Simulation summary

[r2SCAN+rVV10 and r2SCAN] Al2S3 (space group Cmc2_1, #36): elastic tensor component C44 = 8.2 GPa, elastic tensor component C55 = 42.6 GPa, elastic tensor component C66 = 14.3 GPa
[PBEsol+U] Sc2CrVO6 (space group R3, #146): elastic tensor component C11 = 329 GPa, elastic tensor component C12 = 174 GPa, elastic tensor component C13 = 137 GPa, elastic tensor component C33 = 263 GPa, elastic tensor component C44 = 63.6 GPa, elastic tensor component C14 = -1.9 GPa
[r²SCAN] Sm3Si6N11 (space group P4bm, #100): elastic tensor component C11 = 297 GPa, elastic tensor component C12 = 136 GPa, elastic tensor component C13 = 65.7 GPa, elastic tensor component C33 = 311 GPa, elastic tensor component C44 = 94.7 GPa, elastic tensor component C66 = 146 GPa
[r²SCAN] ZnO (space group P3m1, #156): elastic tensor component C11 = 215 GPa, elastic tensor component C12 = 128 GPa, elastic tensor component C13 = 109 GPa, elastic tensor component C33 = 233 GPa, elastic tensor component C44 = 36.0 GPa, elastic tensor component C14 = -13.8 GPa